Computed values

| Compound | Space group | Functional | Result |
|---|---|---|---|
| BaHg(SeO3)2 | R-3 | r2SCAN | Vzz(O) 12.4 ×10²¹ V/m²; electric field gradient asymmetry η at the oxygen nucleus 0.39; absolute value of eQV_zz/h at the oxygen nucleus 7.70 MHz; frequency of the uppermost O NQR line 2.25 MHz |
| Ti2RuPd | P4/mmm | r2SCAN | Vzz(Ti) 0.42 ×10²¹ V/m²; electric field gradient asymmetry η at the titanium nucleus 0.00; absolute value of eQV_zz/h at the titanium nucleus 2.52 MHz; frequency of the uppermost Ti NQR line 0.540 MHz; Vzz(Ru) 3.30 ×10²¹ V/m²; electric field gradient asymmetry η at the ruthenium nucleus 0.00 |
| PaPu2Zn6 | R-3m | r2SCAN | Vzz(Zn) 1.81 ×10²¹ V/m²; electric field gradient asymmetry η at the zinc nucleus 0.80; absolute value of eQV_zz/h at the zinc nucleus 5.35 MHz; frequency of the uppermost Zn NQR line 1.46 MHz |
| ScRuAs | P-62m | r2SCAN | Vzz(Sc) -1.48 ×10²¹ V/m²; electric field gradient asymmetry η at the scandium nucleus 0.69; absolute value of eQV_zz/h at the scandium nucleus 7.88 MHz; frequency of the uppermost Sc NQR line 1.60 MHz; Vzz(Ru) -1.47 ×10²¹ V/m²; electric field gradient asymmetry η at the ruthenium nucleus 0.71 |
| C14H16N2 | P21/c | r2SCAN+rVV10 | Vzz(N) -10.4 ×10²¹ V/m²; electric field gradient asymmetry η at the nitrogen nucleus 0.17; absolute value of eQV_zz/h at the nitrogen nucleus 5.13 MHz; frequency of the uppermost N NQR line 4.06 MHz |
| BaAg2Te2Se6 | P-1 | r2SCAN+rVV10 | Vzz(Ag) -10.2 ×10²¹ V/m²; electric field gradient asymmetry η at the silver nucleus 0.28; Vzz(Ba) 6.66 ×10²¹ V/m²; electric field gradient asymmetry η at the barium nucleus 0.91; absolute value of eQV_zz/h at the barium nucleus 38.0 MHz; frequency of the uppermost Ba NQR line 21.4 MHz |
| LaMnCuC | P4/nmm | r2SCAN | Vzz(C) -0.19 ×10²¹ V/m²; electric field gradient asymmetry η at the carbon nucleus 0.00 |
| YNiIn2 | Cmcm | r2SCAN | Vzz(Y) -4.96 ×10²¹ V/m²; electric field gradient asymmetry η at the yttrium nucleus 0.95; Vzz(Ni) 2.86 ×10²¹ V/m²; electric field gradient asymmetry η at the nickel nucleus 0.60; absolute value of eQV_zz/h at the nickel nucleus 11.2 MHz; frequency of the uppermost Ni NQR line 5.93 MHz |
| AgCrTiS4 | P2/m | r2SCAN | Vzz(Ti) -0.94 ×10²¹ V/m²; electric field gradient asymmetry η at the titanium nucleus 0.25; absolute value of eQV_zz/h at the titanium nucleus 5.59 MHz; frequency of the uppermost Ti NQR line 1.19 MHz |
| ordered Mg0.75Cd0.25I2 | R-3m | r2SCAN+rVV10 | Vzz(Mg) -0.05 ×10²¹ V/m²; electric field gradient asymmetry η at the magnesium nucleus 0.83; absolute value of eQV_zz/h at the magnesium nucleus 0.242 MHz; frequency of the uppermost Mg NQR line 0.066 MHz; Vzz(Cd) 0.102 ×10²¹ V/m²; electric field gradient asymmetry η at the cadmium nucleus 0.00 |
| La6BiAs2Te3 | C2/m | r2SCAN+rVV10 | Vzz(Bi) 5.25 ×10²¹ V/m²; electric field gradient asymmetry η at the bismuth nucleus 0.03; absolute value of eQV_zz/h at the bismuth nucleus 53.6 MHz; frequency of the uppermost Bi NQR line 8.93 MHz; Vzz(As) 0.97 ×10²¹ V/m²; electric field gradient asymmetry η at the arsenic nucleus 0.82 |
| CoInAs | Pmn21 | r2SCAN | Vzz(Co) 0.94 ×10²¹ V/m²; electric field gradient asymmetry η at the cobalt nucleus 0.34; absolute value of eQV_zz/h at the cobalt nucleus 9.50 MHz; frequency of the uppermost Co NQR line 2.01 MHz; Vzz(In) -25.7 ×10²¹ V/m²; electric field gradient asymmetry η at the indium nucleus 0.99 |
| CaRhRuO6 | P-31c | r2SCAN | Vzz(Ca) 0.39 ×10²¹ V/m²; electric field gradient asymmetry η at the calcium nucleus 0.00; absolute value of eQV_zz/h at the calcium nucleus 0.386 MHz; frequency of the uppermost Ca NQR line 0.083 MHz; Vzz(Rh) -11.1 ×10²¹ V/m²; electric field gradient asymmetry η at the rhodium nucleus 0.00 |
| CaPtSn2 | P21/m | r2SCAN | Vzz(Ca) 1.67 ×10²¹ V/m²; electric field gradient asymmetry η at the calcium nucleus 0.02; absolute value of eQV_zz/h at the calcium nucleus 1.65 MHz; frequency of the uppermost Ca NQR line 0.353 MHz |
| FeTh2Se5 | C2/c | r2SCAN | Vzz(Fe) -12.4 ×10²¹ V/m²; electric field gradient asymmetry η at the iron nucleus 0.99; Vzz(Th) -14.4 ×10²¹ V/m²; electric field gradient asymmetry η at the thorium nucleus 0.77; absolute value of eQV_zz/h at the thorium nucleus 1083 MHz; frequency of the uppermost Th NQR line 297 MHz |
| Cs2BiWO4(PO4) | Ibca | r2SCAN | Vzz(Cs) -7.00 ×10²¹ V/m²; electric field gradient asymmetry η at the cesium nucleus 0.70; absolute value of eQV_zz/h at the cesium nucleus 0.581 MHz; frequency of the uppermost Cs NQR line 0.118 MHz; Vzz(Bi) -8.82 ×10²¹ V/m²; electric field gradient asymmetry η at the bismuth nucleus 0.73 |
| YZn2Sn | P4/mmm | r2SCAN | Vzz(Y) -1.09 ×10²¹ V/m²; electric field gradient asymmetry η at the yttrium nucleus 0.00; Vzz(Zn) 2.74 ×10²¹ V/m²; electric field gradient asymmetry η at the zinc nucleus 0.33; absolute value of eQV_zz/h at the zinc nucleus 8.07 MHz; frequency of the uppermost Zn NQR line 2.37 MHz |
| TiNi14Sn | P4/mmm | r2SCAN | Vzz(Ti) -1.98 ×10²¹ V/m²; electric field gradient asymmetry η at the titanium nucleus 0.00; absolute value of eQV_zz/h at the titanium nucleus 11.8 MHz; frequency of the uppermost Ti NQR line 2.54 MHz; Vzz(Sn) 2.51 ×10²¹ V/m²; electric field gradient asymmetry η at the tin nucleus 0.00 |
| TlAgSnS3 | Pnma | r2SCAN | Vzz(Tl) -15.1 ×10²¹ V/m²; electric field gradient asymmetry η at the thallium nucleus 0.86; Vzz(Ag) 18.6 ×10²¹ V/m²; electric field gradient asymmetry η at the silver nucleus 0.44; Vzz(Sn) -6.42 ×10²¹ V/m²; electric field gradient asymmetry η at the tin nucleus 0.40 |
| Sr2Sn3O8 | P63mc | r2SCAN | Vzz(Sn) 14.6 ×10²¹ V/m²; electric field gradient asymmetry η at the tin nucleus 0.17 |
| Ba2Cu2PuSe5 | C2/m | r2SCAN+rVV10 | Vzz(Ba) 4.78 ×10²¹ V/m²; electric field gradient asymmetry η at the barium nucleus 0.80; absolute value of eQV_zz/h at the barium nucleus 27.3 MHz; frequency of the uppermost Ba NQR line 15.0 MHz; Vzz(Cu) -1.73 ×10²¹ V/m²; electric field gradient asymmetry η at the copper nucleus 0.76 |
| CaPdGaSn | R3m | r2SCAN | Vzz(Sn) 1.06 ×10²¹ V/m²; electric field gradient asymmetry η at the tin nucleus 0.00 |
| Hf4PdAg | P4/mmm | r2SCAN | Vzz(Pd) -6.84 ×10²¹ V/m²; electric field gradient asymmetry η at the palladium nucleus 0.00; absolute value of eQV_zz/h at the palladium nucleus 109 MHz; frequency of the uppermost Pd NQR line 32.7 MHz; Vzz(Ag) -7.03 ×10²¹ V/m²; electric field gradient asymmetry η at the silver nucleus 0.00 |
| Ti6BiN | R-3m | r2SCAN | Vzz(Ti) -4.61 ×10²¹ V/m²; electric field gradient asymmetry η at the titanium nucleus 0.95; absolute value of eQV_zz/h at the titanium nucleus 27.5 MHz; frequency of the uppermost Ti NQR line 5.32 MHz; Vzz(Bi) 19.7 ×10²¹ V/m²; electric field gradient asymmetry η at the bismuth nucleus 0.00 |